DFT results

silicon carbide (SiC) [#216], P_C at the perfect screw dislocation, Burgers vector 1/2⟨110⟩, line along ⟨110⟩, core structure: glide set, reconstructed with a double period, one defect per 12.3 Å of line
functional: r2SCAN
d_min(P–X) in bulk, X = any neighboring atom, charge state +1: 2.15 angstrom
net charge on the phosphorus atom from Löwdin population analysis, for the bulk defect with total charge +1: -0.09 e